TaC (tantalum carbide) (Fm-3m), Ru diffusion by exchange with a vacancy, replacing carbon, with a carbon-site vacancy as its partner by PBEsol on r2SCAN geometries (remark: not checked against measurements) => binding energy of the solute–vacancy pair (positive values mean binding) 0.12 eV
NiAl (nickel monoaluminide) (Pm-3m), Co diffusion by exchange with a vacancy, replacing aluminum, with an aluminum-site vacancy as its partner by optB86b-vdW on r2SCAN geometries (remark: not checked against measurements) => binding energy of the solute–vacancy pair (positive values mean binding) 0.10 eV
TiAl3 (titanium trialuminide) (I4/mmm), Mg diffusion by exchange with a vacancy, replacing aluminum, with an aluminum-site vacancy as its partner by PBEsol on r2SCAN geometries (remark: not checked against measurements; the host rearranges differently round the pair and the lone vacancy) => binding energy of the solute–vacancy pair (positive values mean binding) 0.44 eV
WSi2 (tungsten disilicide) (I4/mmm), In diffusion by exchange with a vacancy, replacing silicon, with a silicon-site vacancy as its partner by optB86b-vdW on r2SCAN geometries (remark: not checked against measurements; may not be converged with the cell's size) => binding energy of the solute–vacancy pair (positive values mean binding) 0.20 eV
RuAl (Pm-3m), Pt migration by the vacancy mechanism, on Al's site, paired with a vacancy of Al by RPBE on r2SCAN geometries (remark: not checked against measurements; a lower, disordered structure isn't counted; a structure wasn't relaxed in its final electronic state; the vacancy wasn't relaxed in its final electronic state) => binding energy of the solute–vacancy pair (positive values mean binding) 0.56 eV
NiSi (nickel monosilicide) (Pnma), W diffusion by exchange with a vacancy, at a Ni lattice site with a paired Ni vacancy, cell axes ordered b < a < c by RPBE on r2SCAN geometries (remark: not checked against measurements) => binding energy of the solute–vacancy pair (positive values mean binding) 0.06 eV
TiC (titanium carbide) (Fm-3m), Pt diffusion by exchange with a vacancy, replacing carbon, with a carbon-site vacancy as its partner by r²SCAN (remark: not checked against measurements) => binding energy of the solute–vacancy pair (positive values mean binding) 0.23 eV
CuAl2 (copper dialuminide) (I4/mcm), Hf diffusion by exchange with a vacancy, replacing aluminum, with an aluminum-site vacancy as its partner by PBEsol on r2SCAN geometries (remark: not checked against measurements) => binding energy of the solute–vacancy pair (positive values mean binding) 1.11 eV